At the DD-RSH-CAM level, tetragonal Ca2KCsSb2 (P4mm, tetragonal) (fixed CsKCa2Bi2 cell) shows a photon energy at which the absorption coefficient reaches 10 μm⁻¹ of 2.932 eV, a reflectance R at λ = 589 nm of 20.16 %, an optical constant n at 589 nm of 2.630, a k at 589 nm of 0.000, an optical constant n at 193 nm of 0.894 and a k at 193 nm of 1.190. At the r²SCAN level, Ag2CdSnTe4 (I-42m) (+2% uniaxial strain along [001]) shows a photon energy at which the absorption coefficient reaches 10 μm⁻¹ of 1.184 eV, a reflectance R at λ = 589 nm of 26.47 %, an optical constant n at 589 nm of 2.911, a k at 589 nm of 0.735, an optical constant n at 193 nm of 1.523 and a k at 193 nm of 2.077.